DFT results

1. CH$_3$OH* → CH$_3$O* + H* on Mo(321) precovered with 3.6 N(CH$_3$)$_2$/nm², surface cell area 1.11 nm²: harmonic transition-state theory on RPBE//rev-vdW-DF2 (remark: any barrier to entering the layer is left out) log10 of the probability of reaction per impinging gas molecule at 300 °C, provided the layer does not block it -12.0
2. surface reaction N$_2$H$_4$* → NH$_2$NH* + H* over Ru(10-15) in the presence of 1.8 adsorbed acac groups per nm², 1.69 nm² cell, acac: acetylacetonate: harmonic transition-state theory on r²SCAN+rVV10//rev-vdW-DF2 (remark: the same calculation in rev-vdW-DF2 missed its lab check on clean surfaces' barriers; any barrier to entering the layer is left out) log10 of the probability of reaction per impinging gas molecule at 300 °C, provided the layer does not block it 0.0